{"compound": "AgCu2", "space_group": "Fd-3m, No. 227", "system": "constrained to the Cu2In lattice", "method": "DFT (PBEsol)", "theoretical band gap Eg [eV]": 0.00}
{"compound": "Ag5Ba", "space_group": "P6/mmm, No. 191", "method": "DFT (PBEsol)", "ΔEf [eV/atom]": -0.15}
{"compound": "PtRu", "space_group": "P4/mmm, No. 123", "system": "[100]–[001] shear strain: +1.8%", "method": "optB88-vdW", "remark": "without LO-TO splitting", "maximum zone-center phonon frequency (no LO-TO splitting) [cm-1]": 201}
{"compound": "AlAuIn2O6", "space_group": "P-1, No. 2", "method": "r2SCAN0+SOC", "theoretical band gap Eg [eV]": 4.69}
{"compound": "Ta2RhAu3", "space_group": "Pm", "method": "r2SCAN+D3(BJ)-ATM", "density of states within about 0.4 eV of the Fermi energy [states/eV per atom]": 0.630, "mixing enthalpy with respect to Cmcm TaRh2 and Cmcm TaAu2 [meV/atom]": 29.31}
{"compound": "K2CaH3F", "space_group": "Immm", "system": "+1% biaxial strain in the (001) plane", "method": "WC", "theoretical minimum direct band gap [eV]": 3.232}
{"compound": "CsK2Bi", "space_group": "Fm-3m", "method": "r2SCAN meta-GGA", "VRH shear modulus G [GPa]": 8.90, "polycrystalline Young's modulus (Hill) [GPa]": 21.72, "c11 [GPa]": 21.26, "c12 [GPa]": 8.79, "c44 [GPa]": 11.30}
{"compound": "LiRbS", "space_group": "P4/nmm, No. 129", "method": "r2SCAN meta-GGA", "ΔEf [eV/atom]": -1.41}
{"compound": "ordered Sr0.5Ca0.5O", "space_group": "R-3m, No. 166", "method": "PBEsol+D3(BJ)", "remark": "doubtful: it includes the strain energy of another functional's geometry", "ΔEf [eV/atom]": -3.06}
{"compound": "Bi2EuIO4", "space_group": "P4/mmm, No. 123", "method": "DFT (PBEsol)", "lowest optical phonon frequency at Γ (imaginary shown as negative) [cm-1]": 55.84}
{"compound": "CuIrN2Sr2", "space_group": "Pmmm, No. 47", "method": "WC", "remark": "doubtful: it includes the strain energy of another functional's geometry", "ΔEf [eV/atom]": -0.57}
{"compound": "Hf3TaN4", "space_group": "P4/mmm", "system": "on the lattice of Hf3ZrN4", "method": "HSE06 hybrid DFT", "theoretical band gap Eg [eV]": 0.00}